Simulation summary

rhombohedral Mg2Zn2S3Te in R3m, -0.75% biaxial strain in the (0001) plane / HSE06 / unit cell dimension a: 4.004 Å / lattice parameter c: 40.41 Å / mass density: 3.580 g cm⁻³ / ⟨dNN⟩: 2.420 Å / min. Zn–1NN distance: 2.344 Å / distance from Zn to its farthest first-shell neighbor: 2.421 Å